Calculated properties

HfNb3O8 (C222) | PET-OMat-S (machine-learned potential) (remark: without LO-TO splitting) | ω_max(Γ) 748 cm⁻¹